{"formula": "polar o-phase (Pca21) ZrO2 (101) film with 8 layers of metal ions and vacuum on both sides", "case": "polar along c, each face carrying 4 H2O per 37 Å² cell, with 1 H⁺ fewer on the positive face and 1 more on the negative face", "xc": "r2SCAN+rVV10", "remark": "not checked against measurements", "polar displacement at the film center normalized to the bulk value (along the bulk polar direction) [%]": 102, "magnitude of the in-plane cation off-centering relative to the anions at the slab center [angstrom]": 0.198, "u_cation − u_anion at the slab center, projected on the normal pointing to the positive face [angstrom]": 0.219}